When hexagonal FeNi$_{2}$ [P-62m, no. 189] is calculated with PBEsol, the ΔE$_{f}$ is 0.0 eV per atom.

When ZrTi2MoGe8 [C222] is calculated with r2SCAN, the ΔE$_{f}$ is -0.3 eV per atom.

When monoclinic Fe$_{3}$CoPd$_{4}$Mn$_{4}$Ni$_{4}$ [P2/m, no. 10] is calculated with PBEsol (remark: doubtful), the ΔE$_{f}$ is 0.1 eV per atom.

When LaRuGe3 [I4mm] is calculated with MACE-MPA-0 (machine-learned potential), the ΔE$_{f}$ is -0.6 eV per atom.

We ran r2SCAN+SOC on orthorhombic ZrRh$_{8}$Sb$_{2}$ [Immm, no. 71] (remark: doubtful: it includes the strain energy of another functional's geometry) and found that its ΔE$_{f}$ is -0.4 eV per atom.

When monoclinic InGaP$_{2}$ [Cm, no. 8] is calculated with r2SCAN, the ΔE$_{f}$ is -0.4 eV per atom.

When Y3ScPd8Cu4 [Immm] is calculated with PBEsol, the ΔE$_{f}$ is -0.6 eV per atom.

When rhombohedral Zr$_{8}$C$_{5}$N$_{3}$ [R-3m, no. 166] is calculated with r2SCAN, the ΔE$_{f}$ is -1.4 eV per atom.

When tetragonal Nb$_{2}$Ir$_{2}$GaSb [I-42d, no. 122] is calculated with r2SCAN+rVV10, the ΔE$_{f}$ is -0.7 eV per atom.

We ran SCAN+rVV10 on orthorhombic La$_{2}$SnO$_{5}$ [Pbam, no. 55] and found that its ΔE$_{f}$ is -3.1 eV per atom.

When tetragonal AgCdHgAlTe$_{4}$ [I-4, no. 82] is calculated with PBEsol, the ΔE$_{f}$ is -0.3 eV per atom.

When rhombohedral NbW$_{2}$B$_{6}$ [R-3m, no. 166] is calculated with r2SCAN, the ΔE$_{f}$ is -0.3 eV per atom.

When trigonal caesium selenite (Cs$_{2}$SeO$_{3}$) [P-3m1, no. 164] is calculated with SevenNet-l3i5 (machine-learned potential), the ΔE$_{f}$ is -1.5 eV per atom.

When tetragonal Sr$_{3}$BiS$_{4}$ [I4/mmm, no. 139] is calculated with r2SCAN, the ΔE$_{f}$ is -1.9 eV per atom.

We ran HSE06 on orthorhombic La$_{8}$N$_{2}$P$_{4}$BiSb [Amm2, no. 38] (remark: doubtful: it includes the strain energy of another functional's geometry) and found that its ΔE$_{f}$ is -1.6 eV per atom.

When orthorhombic BaAl$_{4}$O$_{7}$ [Pmn2$_{1}$, no. 31] is calculated with WC (remark: doubtful: it includes the strain energy of another functional's geometry), the ΔE$_{f}$ is -3.0 eV per atom.